First-principles data

[r2SCAN] ScGa on O-terminated diamond(001): interfacial energy = -4.71 J m-2